We ran harmonic transition-state theory on rev-vdW-DF2 on SiH3* dissociation into SiH2* and H* on the Si-terminated C49-TiSi2(021) surface (a < c < b) (remark: this method missed its lab check on barriers) and found that its lg(k_fwd/s⁻¹) at 200 °C is 7.9, its lg(k_fwd/s⁻¹) at 300 °C is 8.8, its lg(k_fwd/s⁻¹) at 400 °C is 9.4 and its log10 k_b (s⁻¹ per site, unit coverages) at 300 °C is 8.4.